Computed values

## a free-standing (112) film of 8 cation layers cut from tetragonal (P42/nmc) HfO2, indexed on a 3.6 × 3.6 × 5.2 Å cell, 1×2 cell, bare
one-shot HSE06 on r2SCAN+rVV10 orbitals and geometries results
remark: this method missed its lab check; it may have no barrier to the lower form; only metastable; the k-mesh can miss a band edge
bulk-referenced ionization potential (average of the two surfaces): 7.91 eV